Relaxed structures from a DFT study of As on Si's site next to interstitial F in Si (Fd-3m)

They can include metastable forms and reference structures, such as a clean host or a free molecule. Learned potentials proposed many of the starting structures, and made any amorphous part.

A periodic cell (AsFSi215), relaxed in HSE06:
217
Lattice="16.3327 0 0 0 0 16.3327 0 -16.3327 0" pbc="T T T"
Si 6.127 -15.651 0.682
Si 0.715 -15.644 0.701
Si 11.545 -15.621 0.704
Si 3.406 -12.921 0.677
Si 8.841 -12.926 0.687
Si 14.3 -12.896 0.701
Si 0.69 -10.204 0.677
Si 6.124 -10.204 0.682
Si 11.567 -10.204 0.683
Si 3.407 -7.487 0.682
Si 8.845 -7.486 0.681
Si 14.292 -7.484 0.682
Si 0.685 -4.77 0.687
Si 6.125 -4.766 0.681
Si 11.572 -4.77 0.678
Si 14.322 -2.066 0.704
Si 3.407 -2.044 0.683
Si 8.841 -2.039 0.678
Si 4.762 -14.292 2.04
Si 15.649 -14.294 2.042
Si 2.042 -11.569 2.042
Si 7.481 -11.565 2.042
Si 4.764 -8.846 2.043
Si 10.206 -8.845 2.044
Si 15.651 -8.848 2.04
Si 2.046 -6.13 2.042
Si 7.487 -6.123 2.042
Si 12.929 -6.127 2.045
Si 4.766 -3.405 2.044
Si 10.213 -3.398 2.037
Si 7.484 -0.681 2.045
Si 10.184 -14.283 2.065
Si 12.926 -11.554 2.057
Si 15.66 -3.426 2.065
Si 2.057 -0.685 2.057
Si 12.932 -0.679 2.054
Si 3.411 -15.653 3.411
Si 8.833 -15.65 3.417
Si 14.289 -15.654 3.412
Si 0.679 -12.932 3.401
Si 6.123 -12.929 3.403
Si 11.563 -12.926 3.409
Si 3.403 -10.208 3.404
Si 8.846 -10.208 3.404
Si 14.29 -10.2 3.411
Si 0.681 -7.488 3.403
Si 6.126 -7.485 3.403
Si 11.569 -7.486 3.404
Si 3.403 -4.765 3.404
Si 8.851 -4.759 3.398
Si 14.293 -4.778 3.417
Si 0.685 -2.048 3.409
Si 6.125 -2.042 3.404
Si 11.572 -2.039 3.409
Si 2.043 -14.29 4.763
Si 7.476 -14.291 4.774
Si 12.929 -14.287 4.765
Si 4.763 -11.569 4.764
Si 10.207 -11.565 4.768
Si 15.653 -11.568 4.763
Si 2.042 -8.847 4.764
Si 7.486 -8.846 4.764
Si 12.929 -8.843 4.768
Si 4.765 -6.125 4.764
Si 10.207 -6.123 4.762
Si 15.652 -6.135 4.774
Si 2.046 -3.403 4.768
Si 7.487 -3.404 4.762
Si 12.929 -3.406 4.766
Si 4.768 -0.682 4.768
Si 10.204 -0.681 4.766
Si 15.656 -0.681 4.765
Si 0.684 -15.653 6.123
Si 6.117 -15.652 6.132
Si 11.568 -15.651 6.123
Si 3.403 -12.93 6.124
Si 8.847 -12.929 6.127
Si 14.29 -12.927 6.123
Si 0.681 -10.208 6.124
Si 6.125 -10.208 6.124
Si 11.567 -10.204 6.126
Si 3.403 -7.485 6.124
Si 8.847 -7.485 6.123
Si 14.292 -7.493 6.132
Si 0.681 -4.764 6.127
Si 6.126 -4.764 6.123
Si 11.569 -4.766 6.125
Si 3.407 -2.043 6.126
Si 8.845 -2.042 6.125
Si 14.292 -2.043 6.123
Si 4.759 -14.29 7.491
Si 10.209 -14.292 7.487
Si 15.653 -14.29 7.479
Si 2.044 -11.566 7.483
Si 7.485 -11.569 7.486
Si 12.931 -11.564 7.482
Si 15.654 -8.852 7.491
Si 4.765 -8.846 7.485
Si 10.206 -8.846 7.485
Si 2.042 -6.125 7.486
Si 7.486 -6.125 7.485
Si 12.929 -6.13 7.481
Si 4.764 -3.405 7.485
Si 10.206 -3.405 7.484
Si 15.651 -3.401 7.487
Si 2.046 -0.68 7.482
Si 7.481 -0.682 7.481
Si 12.928 -0.683 7.481
Si 3.4 -15.655 8.849
Si 8.838 -15.653 8.838
Si 14.292 -15.651 8.836
Si 0.682 -12.929 8.839
Si 6.125 -12.93 8.847
Si 11.572 -12.921 8.843
Si 3.404 -10.207 8.846
Si 8.846 -10.208 8.847
Si 14.288 -10.21 8.849
Si 0.681 -7.486 8.847
Si 6.125 -7.485 8.846
Si 11.567 -7.487 8.842
Si 3.403 -4.765 8.847
Si 8.846 -4.765 8.846
Si 14.29 -4.772 8.838
Si 0.69 -2.039 8.843
Si 6.124 -2.043 8.842
Si 11.567 -2.044 8.843
Si 2.045 -14.279 10.205
Si 7.487 -14.29 10.207
Si 12.932 -14.292 10.197
Si 4.766 -11.566 10.205
Si 10.207 -11.569 10.208
Si 15.664 -11.566 10.205
Si 2.044 -8.844 10.205
Si 7.485 -8.847 10.207
Si 12.931 -8.843 10.203
Si 4.764 -6.125 10.207
Si 10.207 -6.13 10.204
Si 15.653 -6.124 10.207
Si 2.042 -3.403 10.208
Si 7.481 -3.403 10.204
Si 12.926 -3.418 10.193
Si 4.768 -0.68 10.203
Si 10.192 -0.685 10.193
Si 15.651 -0.679 10.198
Si 11.549 -15.644 11.535
Si 14.3 -2.062 11.535
Si 0.693 -15.654 11.557
Si 6.126 -15.653 11.565
Si 3.41 -12.929 11.568
Si 8.849 -12.932 11.57
Si 14.29 -12.918 11.557
Si 0.681 -10.2 11.568
Si 6.125 -10.208 11.569
Si 11.572 -10.204 11.56
Si 3.403 -7.486 11.569
Si 8.847 -7.488 11.568
Si 14.29 -7.484 11.565
Si 0.679 -4.762 11.57
Si 6.123 -4.764 11.568
Si 11.563 -4.77 11.564
Si 3.406 -2.039 11.56
Si 8.841 -2.048 11.564
Si 12.895 -0.716 12.829
Si 4.77 -14.29 12.929
Si 10.207 -14.294 12.933
Si 2.045 -11.566 12.918
Si 7.487 -11.568 12.929
Si 12.932 -11.559 12.931
Si 4.759 -8.852 12.928
Si 10.209 -8.848 12.931
Si 15.653 -8.84 12.929
Si 2.043 -6.124 12.929
Si 7.476 -6.135 12.93
Si 12.929 -6.126 12.926
Si 4.762 -3.401 12.931
Si 10.184 -3.426 12.922
Si 15.649 -3.404 12.933
Si 2.052 -0.679 12.931
Si 7.484 -0.681 12.926
As 15.589 -14.354 12.993
Si 3.413 -15.651 14.29
Si 8.838 -15.654 14.293
Si 0.693 -12.918 14.292
Si 6.126 -12.927 14.292
Si 11.549 -12.896 14.283
Si 3.4 -10.21 14.294
Si 8.838 -10.2 14.292
Si 14.292 -10.197 14.29
Si 0.684 -7.484 14.292
Si 6.117 -7.493 14.29
Si 11.568 -7.484 14.29
Si 3.411 -4.772 14.292
Si 8.833 -4.778 14.289
Si 14.289 -4.773 14.293
Si 0.715 -2.062 14.283
Si 11.545 -2.066 14.26
Si 6.127 -2.043 14.29
Si 14.062 -15.881 14.52
F 13.045 -0.566 15.537
Si 2.052 -14.292 15.65
Si 7.484 -14.287 15.653
Si 12.895 -14.19 15.687
Si 4.768 -11.564 15.651
Si 10.192 -11.554 15.656
Si 15.651 -11.559 15.65
Si 2.046 -8.843 15.651
Si 7.481 -8.843 15.653
Si 12.928 -8.842 15.655
Si 4.768 -6.13 15.653
Si 10.204 -6.127 15.653
Si 15.656 -6.126 15.653
Si 2.057 -3.419 15.656
Si 7.484 -3.406 15.653
Si 12.932 -3.415 15.65
Si 4.768 -0.683 15.655
Si 10.195 -0.679 15.65
Si 15.753 -0.716 15.687

A periodic cell (AsFSi215, charge +2), relaxed in HSE06:
217
Lattice="16.3327 0 0 0 0 16.3327 0 -16.3327 0" pbc="T T T"
Si 14.621 -2.372 0.347
Si 0.735 -4.819 0.649
Si 0.693 -15.67 0.683
Si 6.112 -15.648 0.682
As 11.451 -15.535 0.708
Si 3.4 -12.93 0.681
Si 8.792 -12.875 0.664
Si 14.294 -12.906 0.701
Si 0.682 -10.209 0.682
Si 6.113 -10.197 0.677
Si 11.565 -10.195 0.682
Si 3.417 -7.5 0.673
Si 8.846 -7.484 0.681
Si 14.297 -7.495 0.676
Si 6.126 -4.766 0.682
Si 11.585 -4.777 0.683
Si 3.411 -2.048 0.676
Si 8.822 -2.045 0.701
F 13.525 -1.266 1.211
Si 4.757 -14.286 2.045
Si 15.654 -14.287 2.028
Si 2.041 -11.57 2.041
Si 12.923 -11.547 2.048
Si 4.764 -8.847 2.045
Si 10.203 -8.841 2.045
Si 15.655 -8.849 2.042
Si 2.069 -6.153 2.043
Si 7.486 -6.124 2.041
Si 12.934 -6.142 2.04
Si 4.765 -3.406 2.042
Si 10.203 -3.406 2.028
Si 2.059 -0.685 2.04
Si 7.463 -0.674 2.048
Si 10.085 -14.169 2.122
Si 7.456 -11.539 2.057
Si 15.736 -3.487 2.055
Si 12.637 -0.388 2.4
Si 3.404 -15.65 3.407
Si 8.802 -15.65 3.431
Si 0.682 -12.931 3.404
Si 6.107 -12.919 3.408
Si 11.567 -12.886 3.431
Si 3.397 -10.205 3.403
Si 8.835 -10.191 3.408
Si 14.293 -10.2 3.41
Si 0.679 -7.485 3.402
Si 6.121 -7.48 3.403
Si 11.566 -7.488 3.407
Si 3.401 -4.762 3.402
Si 8.847 -4.766 3.404
Si 14.281 -4.772 3.395
Si 0.688 -2.031 3.395
Si 6.116 -2.044 3.41
Si 14.306 -15.537 3.505
Si 11.455 -2.059 3.503
Si 2.04 -14.292 4.764
Si 7.459 -14.269 4.784
Si 12.898 -14.225 4.84
Si 4.752 -11.561 4.771
Si 15.651 -11.567 4.764
Si 10.185 -11.542 4.784
Si 2.039 -8.844 4.764
Si 7.477 -8.835 4.771
Si 12.928 -8.843 4.769
Si 4.761 -6.122 4.764
Si 10.209 -6.124 4.764
Si 15.651 -6.122 4.765
Si 2.038 -3.401 4.765
Si 7.484 -3.402 4.764
Si 12.941 -3.393 4.773
Si 4.76 -0.679 4.769
Si 15.642 -0.692 4.773
Si 10.143 -0.648 4.839
Si 0.678 -15.649 6.124
Si 6.11 -15.65 6.137
Si 3.395 -12.927 6.128
Si 8.837 -12.921 6.138
Si 0.681 -10.208 6.123
Si 6.119 -10.203 6.128
Si 11.566 -10.193 6.137
Si 3.402 -7.486 6.122
Si 8.843 -7.479 6.128
Si 14.29 -7.484 6.126
Si 0.679 -4.763 6.124
Si 6.124 -4.764 6.123
Si 11.566 -4.762 6.124
Si 3.4 -2.041 6.126
Si 14.286 -2.037 6.143
Si 11.555 -15.638 6.163
Si 14.296 -12.89 6.164
Si 8.808 -2.047 6.163
Si 4.753 -14.285 7.493
Si 10.192 -14.276 7.51
Si 15.65 -14.29 7.49
Si 2.038 -11.567 7.487
Si 7.477 -11.56 7.495
Si 12.92 -11.549 7.507
Si 4.76 -8.844 7.487
Si 10.201 -8.836 7.493
Si 15.652 -8.849 7.482
Si 2.043 -6.127 7.48
Si 7.483 -6.121 7.488
Si 12.93 -6.123 7.485
Si 4.766 -3.402 7.482
Si 10.207 -3.401 7.49
Si 15.654 -3.405 7.49
Si 2.039 -0.681 7.485
Si 7.466 -0.671 7.506
Si 12.925 -0.676 7.5
Si 0.681 -12.93 8.847
Si 3.402 -10.208 8.846
Si 0.686 -7.492 8.837
Si 6.125 -7.486 8.846
Si 3.409 -4.769 8.837
Si 8.847 -4.764 8.847
Si 14.292 -4.767 8.845
Si 0.684 -2.043 8.845
Si 3.397 -15.651 8.85
Si 8.837 -15.649 8.86
Si 14.292 -15.649 8.852
Si 6.119 -12.927 8.851
Si 11.565 -12.921 8.86
Si 8.844 -10.203 8.851
Si 14.294 -10.204 8.852
Si 11.568 -7.481 8.85
Si 6.122 -2.044 8.851
Si 11.565 -2.042 8.852
Si 2.037 -14.289 10.211
Si 7.479 -14.286 10.215
Si 12.93 -14.288 10.209
Si 4.76 -11.567 10.21
Si 10.203 -11.563 10.215
Si 15.652 -11.573 10.208
Si 12.927 -8.855 10.201
Si 2.043 -8.85 10.205
Si 7.484 -8.844 10.21
Si 4.766 -6.126 10.205
Si 10.205 -6.121 10.211
Si 15.656 -6.136 10.193
Si 2.052 -3.407 10.193
Si 7.489 -3.403 10.208
Si 12.93 -3.407 10.204
Si 4.773 -0.678 10.2
Si 10.204 -0.681 10.209
Si 15.656 -0.681 10.204
Si 14.3 -7.51 11.544
Si 0.698 -4.782 11.543
Si 3.428 -2.051 11.543
Si 0.679 -15.655 11.569
Si 11.568 -15.651 11.562
Si 6.124 -15.65 11.573
Si 3.402 -12.932 11.568
Si 8.841 -12.925 11.571
Si 14.29 -12.933 11.572
Si 0.685 -10.216 11.564
Si 6.124 -10.208 11.568
Si 11.567 -10.208 11.573
Si 3.409 -7.492 11.563
Si 8.848 -7.485 11.568
Si 6.132 -4.768 11.564
Si 11.572 -4.762 11.569
Si 14.3 -2.051 11.556
Si 8.85 -2.041 11.572
Si 4.762 -14.29 12.931
Si 10.208 -14.292 12.921
Si 15.65 -14.29 12.938
Si 2.043 -11.573 12.928
Si 7.483 -11.567 12.931
Si 12.935 -11.57 12.931
Si 15.656 -8.858 12.92
Si 4.766 -8.849 12.929
Si 10.206 -8.845 12.93
Si 12.927 -6.168 12.886
Si 2.05 -6.133 12.922
Si 7.49 -6.126 12.928
Si 4.774 -3.407 12.92
Si 10.207 -3.401 12.938
Si 15.672 -3.422 12.894
Si 2.086 -0.678 12.885
Si 7.486 -0.686 12.931
Si 12.935 -0.686 12.908
Si 14.331 -4.846 14.209
Si 0.764 -2.081 14.207
Si 3.405 -15.654 14.289
Si 14.295 -15.689 14.287
Si 8.841 -15.635 14.286
Si 0.681 -12.932 14.294
Si 6.121 -12.927 14.287
Si 11.552 -12.925 14.286
Si 3.407 -10.215 14.287
Si 8.844 -10.204 14.287
Si 14.291 -10.207 14.289
Si 0.696 -7.507 14.277
Si 6.132 -7.491 14.287
Si 11.57 -7.488 14.289
Si 3.424 -4.78 14.277
Si 8.849 -4.765 14.294
Si 6.123 -2.042 14.289
Si 11.605 -2.045 14.287
Si 12.946 -3.525 15.549
Si 15.775 -0.698 15.547
Si 12.971 -14.252 15.631
Si 15.655 -11.564 15.645
Si 2.05 -8.859 15.649
Si 12.931 -8.847 15.648
Si 15.668 -6.157 15.637
Si 4.776 -6.133 15.649
Si 2.074 -3.419 15.637
Si 7.481 -3.406 15.645
Si 4.764 -0.682 15.648
Si 10.168 -0.721 15.631
Si 2.041 -14.293 15.651
Si 7.471 -14.289 15.656
Si 4.763 -11.571 15.653
Si 10.206 -11.555 15.655
Si 7.488 -8.846 15.653
Si 10.209 -6.125 15.651
